Computed values

compound, space group, functional, onset of direct absorption at 1 per μm [eV], calculated onset above band gap [eV], onset of direct absorption at 10 per μm [eV], direct absorption at 589 nm [per μm], efficiency of an ideal solar cell 0.5 μm thick by direct absorption [%]
La2MnSnO6 (lanthanum manganese tin oxide), R-3, r2SCAN+U shifted to the HSE06 gap, 3.97, 0.51, 4.38, 0.00, 0.3
YBiO3 (yttrium bismuth oxide), R3c, r2SCAN shifted to the HSE06 gap + SOC, 4.00, 0.15, 4.10, 0.00, 0.0
SrHfCl6 (strontium hafnium chloride), R-3, r2SCAN+rVV10 shifted to the HSE06 gap, 5.61, 0.11, 5.65, 0.00, 0.0
Fr4RbBr5 (francium rubidium bromide), Immm, r2SCAN+rVV10 shifted to the HSE06 gap, 5.14, 0.08, 6.00, 0.00, 0.0
alpha-zinc pyrovanadate, -, r2SCAN shifted to the HSE06 gap, 4.16, 0.12, 4.32, 0.00, 0.0
Rb(H2S)(SH), P-1, r2SCAN+rVV10 shifted to the HSE06 gap, 4.97, 0.24, 5.14, 0.00, 0.0
C20H13I, R-3, r2SCAN+rVV10 shifted to the HSE06 gap, 4.70, 0.73, 4.77, 0.00, 0.0
K2SiO2S, P-1, r2SCAN shifted to the HSE06 gap, 5.15, 0.37, 6.39, 0.00, 0.0
Li6BeO4 (lithium beryllium oxide), P63mc, r2SCAN shifted to the HSE06 gap, 6.88, 0.09, 7.37, 0.00, 0.0
FrTl(SO4)2, R-3, r2SCAN shifted to the HSE06 gap, 4.48, 0.19, 4.65, 0.00, 0.0
CdSiO3, C2/c, r2SCAN shifted to the HSE06 gap, 5.04, 0.59, 6.20, 0.00, 0.0
Sr2Fe3O3Se2, Pbam, r2SCAN shifted to the HSE06 gap, 3.23, 0.01, 3.29, 0.00, 2.7
C22H26Cd2N8O18, P-1, r2SCAN+rVV10 shifted to the HSE06 gap, 3.71, 0.09, 4.26, 0.00, 0.4
Y2TeO6, P321, r2SCAN shifted to the HSE06 gap, 5.60, 0.40, 6.07, 0.00, 0.0
Sr2CoO3Cl, P21/m, r2SCAN+U shifted to the HSE06 gap, 2.92, 0.04, 2.98, 0.00, 5.5
Gd2Cu(SeO3)4, P21/c, r2SCAN shifted to the HSE06 gap, 4.14, 0.28, 5.65, 0.00, 0.0
sodium hexafluoroferrate, P21/c, r2SCAN+U shifted to the HSE06 gap, 5.43, 0.03, 6.46, 0.00, 0.0
Sr3MgSb2O9, P-3m1, r2SCAN shifted to the HSE06 gap, 3.91, 0.92, 5.18, 0.00, 0.5
C9H14N2O7, P21, r2SCAN+rVV10 shifted to the HSE06 gap, 4.80, 0.05, 4.88, 0.00, 0.0
CsP2IO8, C2/m, r2SCAN shifted to the HSE06 gap + SOC, 3.61, 0.21, 3.69, 0.00, 0.8
C7H15NO3, P21, r2SCAN+rVV10 shifted to the HSE06 gap, 6.95, 0.09, 7.65, 0.00, 0.0
Rb3HI2, P-3m1, r2SCAN+rVV10 shifted to the HSE06 gap, 4.55, 0.24, 4.75, 0.00, 0.0
Ca2CoZrO6 (calcium cobalt zirconium oxide), P21/c, r2SCAN+U shifted to the HSE06 gap, 2.88, 0.12, 3.04, 0.00, 6.1
Al2CrCl8, Pca21, r2SCAN+U+rVV10 shifted to the HSE06 gap, 3.55, 0.06, 6.81, 0.00, 0.4
C16H16N2O2Pd, P21/c, r2SCAN+rVV10 shifted to the HSE06 gap, 3.07, 0.06, 3.15, 0.00, 3.7
Ba4Mn3ThO12 (barium manganese thorium oxide), R-3m, r2SCAN+U shifted to the HSE06 gap, 4.21, 0.13, 4.35, 0.00, 0.0
CsSrRhF6, Imma, r2SCAN shifted to the HSE06 gap, 3.93, 0.59, 3.99, 0.00, 0.5
Li4In3RhO8 (lithium indium rhodium oxide), R-3m, r2SCAN shifted to the HSE06 gap, 4.12, 0.43, 5.59, 0.00, 0.1
RbTlBr2, P4/mmm, r2SCAN+rVV10 shifted to the HSE06 gap, 3.61, 0.90, 4.13, 0.00, 0.7
trigonal rubidium hexafluorogermanate, -, r2SCAN shifted to the HSE06 gap, 9.02, 0.33, 9.48, 0.00, 0.0
TlY3O6 (thallium yttrium oxide), R-3, r2SCAN shifted to the HSE06 gap, 4.12, 0.44, 4.50, 0.00, 0.0
Ag2MgP2S6, C2/c, r2SCAN+rVV10 shifted to the HSE06 gap, 3.91, 0.35, 4.12, 0.00, 0.2